Simulation summary

According to r2SCAN+rVV10, one NH3 molecule in methylated silica glass (SiCOH) with three Si atoms for every two methyl groups (simulation cell Si27C18O45H54) (TS at the bottleneck of a single cell, center 1.9 Å from the nearest atom of the guest-free glass, closest contact d(H···H) = 2.11 Å) (remark: the glass is a bond-switching model; what the saddle joins is unconfirmed; the barrier is only a lower bound for its path; a lower path may be missing) has a Bader charge of the molecule of 0.00 e, a longest bond length in the molecule of 1.020 Å, a largest displacement of an atom of the glass of 0.71 Å and a strain energy of the glass of 0.18 eV.
According to r2SCAN+rVV10, one H2O molecule in amorphous SiO2 (at one cell's bottleneck, centred 2.48 Å from the nearest atom of the undisturbed glass, closest contact H to O 1.86 Å, at the transition state) (remark: a learned potential made the glass; the gas only turns or shifts at the saddle; the barrier is only a lower bound for its path; one of the path's saddles is unconfirmed, so the barrier may be too low; the top is approximate, as no saddle converged) has a Bader charge of the molecule of 0.00 e, a longest bond length in the molecule of 0.968 Å, a largest displacement of an atom of the glass of 0.25 Å and a strain energy of the glass of 0.09 eV.
According to r2SCAN+rVV10, one H2O molecule in phosphosilicate glass with one P to eight Si (modelled as Si32P4O74) (at one cell's lowest site, centred 1.96 Å from the nearest atom of the undisturbed glass, closest contact H to O 1.63 Å, at rest) (remark: the glass is a bond-switching model) has a Bader charge of the molecule of -0.01 e, a longest bond length in the molecule of 1.006 Å, a largest displacement of an atom of the glass of 0.63 Å and a strain energy of the glass of 1.30 eV.
At the r2SCAN+rVV10 level, one CH4 molecule in amorphous Si46N32C26H28 (SiCN:H, [H] = 21 at.%) (saddle point at one simulation cell's bottleneck, Si10C4N6 ring, centered 1.18 Å from the closest atom of the pristine glass, closest contact H···H = 1.65 Å) (remark: the glass is a bond-switching model; for the intact gas, which may also react with the glass) shows a Bader charge of the molecule of -0.01 e, a longest bond length in the molecule of 1.088 Å, a largest displacement of an atom of the glass of 1.26 Å and a strain energy of the glass of 1.36 eV.
According to r2SCAN+rVV10, one N2 molecule in amorphous SiBCN containing 8 atomic percent hydrogen (modeled as Si28B24N54C8H10) (solute at rest in its lowest-energy site in one amorphous cell, centred 3.06 Å from the nearest atom of the solute-free host, minimum solute–host separation r(N–H) = 2.64 Å) (remark: the glass is a bond-switching model; for the intact gas, which may also react with the glass) has a Bader charge of the molecule of -0.02 e, a bond length in the molecule of 1.113 Å, a largest displacement of an atom of the glass of 0.02 Å and a strain energy of the glass of 0.00 eV.
According to r2SCAN+rVV10, one CH4 molecule in amorphous carbon-doped silicon oxide (SiCOH) with a methyl/Si molar ratio of one third (represented by Si30C10O55H30) (guest stationary in the most stable position of one cell, its centre 3.06 Å from the nearest atom of the empty glass, nearest guest–host pair H–H at 2.83 Å) (remark: the glass is a bond-switching model) has a Bader charge of the molecule of 0.01 e, a longest bond length in the molecule of 1.092 Å, a largest displacement of an atom of the glass of 0.06 Å and a strain energy of the glass of 0.00 eV.
At the r2SCAN+rVV10 level, one H2 molecule in amorphous hydrogenated silicon with 10 at.% hydrogen content (simulated as H12Si108) (guest stationary in the most stable position of one cell, its centre 2.29 Å from the nearest atom of the empty glass, nearest guest–host pair H–H at 2.27 Å) (remark: a learned potential made the glass) shows a Bader charge of the molecule of -0.02 e, a bond length in the molecule of 0.746 Å, a largest displacement of an atom of the glass of 0.10 Å and a strain energy of the glass of 0.01 eV.
According to r2SCAN+rVV10, one CH4 molecule in amorphous Si4O5N2 (at one cell's bottleneck, in a ring of 8 Si, 3 N and 5 O atoms, centred 1.9 Å from the nearest atom of the undisturbed glass, closest contact H to O 2.10 Å, at the transition state) (remark: a learned potential made the glass) has a Bader charge of the molecule of -0.01 e, a longest bond length in the molecule of 1.090 Å, a largest displacement of an atom of the glass of 0.74 Å and a strain energy of the glass of 0.72 eV.
According to r2SCAN+rVV10, one H2O molecule in a-SiO_x with x = 1.75 (simulation cell: Si40O70) (transition-state structure in the ring of 7 Si and 6 O forming one cell's limiting constriction, whose centre lies 2.37 Å from the nearest atom of the undistorted network, shortest contact 1.94 Å from guest H to host O) (remark: the glass is a bond-switching model) has a Bader charge of the molecule of 0.00 e, a longest bond length in the molecule of 0.968 Å, a largest displacement of an atom of the glass of 0.25 Å and a strain energy of the glass of 0.26 eV.
At the r2SCAN+rVV10 level, one CO2 molecule in hydrogenated amorphous carbon with 36 atomic percent hydrogen (simulated as C96H54) (solute at rest in its lowest-energy site in one amorphous cell, centred 2.25 Å from the nearest atom of the solute-free host, minimum solute–host separation r(O–H) = 2.31 Å) (remark: the glass is a bond-switching model; for the intact gas, which may also react with the glass) shows a Bader charge of the molecule of -0.06 e, a longest bond length in the molecule of 1.169 Å, a largest displacement of an atom of the glass of 0.28 Å and a strain energy of the glass of 0.05 eV.
At the r2SCAN+rVV10 level, one NO molecule in amorphous fluorinated silicon oxide (SiOF) with 7 at.% fluorine (simulation cell Si36F8O68) (solute at rest in its lowest-energy site in one amorphous cell, centred 3.01 Å from the nearest atom of the solute-free host, minimum solute–host separation r(N–F) = 2.92 Å) (remark: the glass is a bond-switching model; the search can miss sites where the gas takes an electron or reacts) shows a Bader charge of the molecule of 0.00 e, a share of the free molecule's spin that stays on it of 1, a bond length in the molecule of 1.168 Å, a largest displacement of an atom of the glass of 0.05 Å and a strain energy of the glass of 0.00 eV.
According to r2SCAN+rVV10, one CH4 molecule in SiCO glass without hydrogen (carbon content 9 at.%, represented by Si42C10O64) (solute at rest in its lowest-energy site in one amorphous cell, centred 3.44 Å from the nearest atom of the solute-free host, minimum solute–host separation r(H–O) = 2.61 Å) (remark: the glass is a bond-switching model) has a Bader charge of the molecule of 0.00 e, a longest bond length in the molecule of 1.093 Å, a largest displacement of an atom of the glass of 0.02 Å and a strain energy of the glass of 0.00 eV.
According to r2SCAN+rVV10, one N2 molecule in amorphous-phase Ta2O5 (solute at rest in its lowest-energy site in one amorphous cell, centred 2.29 Å from the nearest atom of the solute-free host, minimum solute–host separation r(N–O) = 2.47 Å) (remark: a learned potential made the glass) has a Bader charge of the molecule of -0.04 e, a bond length in the molecule of 1.110 Å, a largest displacement of an atom of the glass of 0.27 Å and a strain energy of the glass of 0.26 eV.
According to r2SCAN+rVV10, one triplet O2 molecule in amorphous SiO2 with one OH group to six Si (modelled as Si36O75H6) (at one cell's bottleneck, centred 0.63 Å from the nearest atom of the undisturbed glass, closest contact O to H 1.97 Å, at the transition state) (remark: the glass is a bond-switching model; the search can miss sites where the gas takes an electron or reacts) has a Bader charge of the molecule of -0.02 e, a share of the free molecule's spin that stays on it of 0.99, a bond length in the molecule of 1.224 Å, a largest displacement of an atom of the glass of 2.04 Å and a strain energy of the glass of 0.77 eV.
According to r2SCAN+rVV10, one N2 molecule in amorphous HfO2 (at one cell's bottleneck, in a ring of 5 Hf and 5 O atoms, centred 1.69 Å from the nearest atom of the undisturbed glass, closest contact N to O 2.11 Å, at the transition state) (remark: a learned potential made the glass; bonds of the glass change; for the intact gas, which may also react with the glass; a lower path may be missing) has a Bader charge of the molecule of -0.24 e, a bond length in the molecule of 1.124 Å, a largest displacement of an atom of the glass of 0.92 Å and a strain energy of the glass of 2.21 eV.
At the r2SCAN+rVV10 level, one CO molecule in a-SiN:H ([H] = 20 at.%, cell composition Si44N62H26) (transition-state geometry, bottleneck of one supercell, Si6N6 ring, centered 0.84 Å from the nearest atom of the pristine host, shortest guest–host distance 1.89 Å for C···H) (remark: the glass is a bond-switching model; for the intact gas, which may also react with the glass) shows a Bader charge of the molecule of -0.28 e, a bond length in the molecule of 1.163 Å, a largest displacement of an atom of the glass of 1.24 Å and a strain energy of the glass of 1.53 eV.
According to r2SCAN+rVV10, one H2 molecule in amorphous-phase Al3O3N (TS geometry, bottleneck site of one supercell, within a ring formed by 5 Al, 1 N and 4 O atoms, centred 1.59 Å from the closest atom of the undistorted network, shortest contact H···O = 1.40 Å) (remark: a learned potential made the glass; for the intact gas, which may also react with the glass) has a Bader charge of the molecule of -0.12 e, a bond length in the molecule of 0.820 Å, a largest displacement of an atom of the glass of 0.45 Å and a strain energy of the glass of 0.85 eV.
At the r2SCAN+rVV10 level, one N2 molecule in amorphous SiOCN containing 11 atomic percent hydrogen (modeled as Si40O40N18C10H14) (at one cell's bottleneck, in a ring of 10 Si, 2 C, 2 N and 6 O atoms, centred 2.19 Å from the nearest atom of the undisturbed glass, closest contact N to H 2.31 Å, at the transition state) (remark: the glass is a bond-switching model; for the intact gas, which may also react with the glass) shows a Bader charge of the molecule of -0.04 e, a bond length in the molecule of 1.112 Å, a largest displacement of an atom of the glass of 0.23 Å and a strain energy of the glass of 0.25 eV.
According to r2SCAN+rVV10, one HF molecule in amorphous Si36N22C28H54 (SiCN:H, [H] = 39 at.%) (solute at rest in its lowest-energy site in one amorphous cell, centred 2.25 Å from the nearest atom of the solute-free host, minimum solute–host separation r(H–N) = 1.53 Å) (remark: the glass is a bond-switching model; for the intact gas, which may also react with the glass) has a Bader charge of the molecule of -0.11 e, a bond length in the molecule of 1.018 Å, a largest displacement of an atom of the glass of 0.13 Å and a strain energy of the glass of 0.09 eV.
At the r2SCAN+rVV10 level, one CH4 molecule in amorphous Si28B6P4O75 (BPSG, 3 B : 2 P : 14 Si) (TS geometry at one supercell's bottleneck, centred 2.88 Å from the nearest atom of the empty host, with a closest H–O contact of 2.45 Å) (remark: the glass is a bond-switching model; bonds of the glass change; the gas only turns or shifts at the saddle; counted from a lower form of the glass) shows a Bader charge of the molecule of 0.01 e, a longest bond length in the molecule of 1.091 Å, a largest displacement of an atom of the glass of 1.32 Å and a strain energy of the glass of 1.19 eV.
At the r2SCAN+rVV10 level, one N2 molecule in organosilica glass (SiCOH) with equimolar CH3 and Si (model composition Si22C22O33H66) (TS geometry at one supercell's bottleneck, centred 1.81 Å from the nearest atom of the empty host, with a closest N–H contact of 2.46 Å) (remark: the glass is a bond-switching model; one of the path's saddles is unconfirmed, so the barrier may be too low) shows a Bader charge of the molecule of -0.02 e, a bond length in the molecule of 1.112 Å, a largest displacement of an atom of the glass of 1.83 Å and a strain energy of the glass of 0.28 eV.
According to r2SCAN+rVV10, one H2 molecule in amorphous-phase Si3N4 (solute at rest in its lowest-energy site in one amorphous cell, centred 2.68 Å from the nearest atom of the solute-free host, minimum solute–host separation r(H–N) = 2.50 Å) (remark: a learned potential made the glass; for the intact gas, which may also react with the glass) has a Bader charge of the molecule of -0.02 e, a bond length in the molecule of 0.747 Å, a largest displacement of an atom of the glass of 0.06 Å and a strain energy of the glass of 0.01 eV.